First-principles data

r2SCAN+rVV10 predicts that the (301) face of NdSmTe3 (No. 62) has an E_surf of 0.71 J/m². r2SCANh gives AsCa8Ge7O24 (No. 2) a magnetic moment per atom of 0.03 μB/atom. HSE06 with spin-orbit coupling where it matters, averaged at 300 K, over all directions predicts that stannite BeCu2S4Sn has a HSE06 mean hole effective mass m_h* of 0.73 m₀. DFT (r2SCAN) predicts that LiNb8O14 (No. 55) (remark: the magnetic order is undecided) has a highest magnetic moment on any atom of 0.07 μ_B, a magnetisation μ_0M of 0.04 T, an absolute spin polarisation at the Fermi level of 79 % and an energy by which FM order is favored over the best competing order of 4 meV per magnetic atom. DD-r2SCANH gives CaF4Mg (No. 15) a computed E_gap of 13.04 eV. Slack's formula on r2SCAN+U's elastic constants predicts that ScWO4 (Cmmm) has a phonon thermal conductivity at T = 300 K (Slack model) of 18.3 W/m-K. r2SCAN+rVV10 gives the (210) surface of FeB-type TiSi (Pnma) an E_surf of 1.82 J/m². DFT (r2SCAN) predicts that La3NiZn3 (No. 63) has an average vacancy-set energy of 1.09 eV. DFT (r2SCAN) predicts that NNi20Si12 (No. 162) (NSP calculation) has an enthalpy of formation of -0.39 eV atom⁻¹. hybrid DFT (HSE06) predicts that K2NiF4-type barium orthoplumbate has a computed min. direct gap of 3.17 eV. DFT (r2SCAN) gives gadolinium orthosilicate (No. 62) (remark: the magnetic order is undecided) a highest magnetic moment on any atom of 6.86 μ_B, a magnetisation μ_0M of 0.40 T and an energy by which FM order is favored over the best competing order of -3 meV per magnetic atom. DFT (r2SCAN) predicts that Gd2ReO5 (P4/n) has an enthalpy of formation of -3.02 eV atom⁻¹. DFT (r2SCAN) predicts that Co2Fe7Lu3 (No. 166) has a magnetic moment per atom of 1.53 μB/atom. DFT (r2SCAN) predicts that Nd2Mo3O12 (Pbcn) has a shear modulus of 12 GPa and an E-modulus of 32 GPa. the study of adsorption in HSE06 (starting from r2SCAN's structures) gives the (110) surface of thortveitite-type Cd2As2O7 (C2/m) a DFT-HSE06 adsorption energy of atomic hydrogen of 0.638 eV. DFT (r2SCAN) gives the (110) face of Cu2ZnZr (No. 225) a H adsorption energy (r2SCAN) of -0.947 eV. DFT (r2SCAN) gives the (10-12) face of N3Sc4Si (No. 194) a WF of 3.11 eV. r2SCAN+rVV10 predicts that AgRuSc2 (No. 225) has a crystallographic density D_x of 7.04 g cm⁻³, a ΔE vs. competing phases of 77 meV/atom, a cohesive energy of 5.01 eV atom⁻¹ and a density of states at the Fermi energy of 0.56 per eV per atom. r2SCAN+rVV10 gives Ba2Ge3Zn5 (No. 72) a magnetic moment per atom of 0.00 μB/atom. r2SCAN+rVV10, Reuss's bound at 300 K predicts that BiGePr (No. 63) has a r2SCAN Reuss-averaged bulk modulus at 300 K of 62.7 GPa. TASK gives O12Y4Zr3 (No. 2) a computed energy difference ΔE_g between the smallest direct and fundamental band gaps in TASK of 0.15 eV. hybrid DFT (HSE06) gives Ag15Ga16NaS8Se24 (No. 1) a computed band gap including spin-orbit coupling of 1.62 eV, a crystallographic density D_x of 5.23 g cm⁻³ and a ΔE vs. competing phases of 6 meV/atom. r2SCAN+rVV10 gives cubic K2SiF6 (Fm-3m) a DOS effective mass of electrons m_de of 0.56 m₀, a hole DOS mass of 22.45 m₀, a smallest splitting between the lowest and next conduction bands near the conduction band minimum of 2.49 eV, an effective electron mass m_n* in the direction of lowest mass of 0.56 m₀, an electron effective mass in the heaviest direction of 0.56 m₀ and an energy of the lowest opposite-spin conduction state above the conduction band minimum of 0.00 eV. DFT (r2SCAN) gives Al2CTa2 (No. 164) a magnetic moment per atom of 0.00 μB/atom.